Calculated properties

formula	symmetry	system	functional	remark	result	observed
BP with 40% BAs, doped with 10^16.8 cm⁻³ Be, grown at 900 °C with anion share 0 and 10^−3 bar of hydrogen, annealed at 575 °C	-	-	VASP (PBEsol with hybrid band edges)	an upper limit	log10 of the compensating charge per cm³ 12	-
PaBO4	I41/amd, #141	-	r²SCAN	-	electronic permittivity by r2SCAN 5.05	-
Mo2N	I41/amd	(001) surface	r²SCAN	-	work function 3.68 eV	Mo2N (phase not stated): work function 5.33 eV
ScAlTeO6	P312	-	r²SCAN	-	volume 10.8 Å³/atom	-
K4SiO4	P42/nmc, #137	-	r²SCAN	-	net magnetic moment 0.00 μB/atom	-
Cd-doped InP (5.5×10¹⁶ cm⁻³) under +0.22% strain	-	-	effective-mass theory with HSE06 parameters and dopant level	-	binding energy 44.1 meV; rms radius 2.44 nm	-
Dy2MgPd2	P4/mbm, #127	-	r²SCAN	-	density 8.52 g/cm³; energy above competing phases -1 meV/atom; states at Fermi level 0.68 per eV per atom	-
CaAuSi(0001) surface	P-6m2, #187	-	r²SCAN	-	work function 2.01 eV	-
WS2 (dopant: Nb, doping density: 10^20.6/cm³, growth: 1000 °C at anion share 0.75)	-	-	VASP (PBEsol)	an upper limit	log10 of the compensating charge per cm³ 12	-
Y2Os2Al	C2/c	-	r²SCAN	the magnetic order is undecided	largest atomic moment 0.18 μB; magnetisation 0.07 T; size of the spin polarisation at Fermi level 15 %; lead of parallel spins over the best other order 4 meV per magnetic atom	-
CsAgAu2S2	C2/m, #12	hydrogen at an interstitial site	r2SCAN+rVV10, against HSE06's band edges	-	defect's donor level, below the conduction-band bottom 1.30 eV; defect's acceptor level, above the valence-band top 1.34 eV; defect's deepest level, from the nearer band edge 1.03 eV	-
LiLaSn	F-43m	(110) surface	GGA-PBE	-	ionization energy 3.36 eV	-